Within DFT-PBEsol, polar orthorhombic (Pca21) HfO2 with In on 6.25% of the cation sites and Nb on 6.25% of the cation sites (stress-free, one quasi-random Hf28In2Nb2O64 cell) (remark: not checked against measurements) is found to have a lattice parameter a of 5.232 Å, a lattice parameter b of 5.014 Å and a lattice parameter c of 5.045 Å. Within r2SCAN+rVV10, the band of the antisymmetric Hf-Cl stretch of Cl bonded to Hf (the higher in wavenumber of 2 such; one mode per cell) at the reacting site after the step Hf-O-H* + HfCl4 → Hf-O-HfCl3* + HCl (earlier: HfCl4 binds at O-H and loses Cl as HCl, then H2O replaces the grafted group's Cl with OH, releasing HCl (three times)) on α-cristobalite SiO2(101) surface with 4.9 single silanol groups per nm² (1.6 nm² per periodic cell) (remark: the product may have lower forms) is found to have a d_avg of the bonds involved in the stretching mode of 2.326 Å and an axial component of the bond's Cartesian interatomic force constant of 15.2 eV/Å².